With a mean-field microkinetic model on r2SCAN+rVV10//rev-vdW-DF2 (worse than guessing on published processes), we obtain for Ru-on-Ru(0001) thermal ALD with (η⁴-TMM)Ru(CO)3 dosed first, NH3 second and H2 third (doses: 10 Pa for 2 s then 100 Pa for 10 s then 100 Pa for 10 s, with 5 s purges, tmm: trimethylenemethane) (remark: this model missed its lab check; the model has no sink for the precursor's carbon, so any that stays limits growth) a lowest temperature of the ALD window (scanned from 50 to 400 °C) of 325 °C.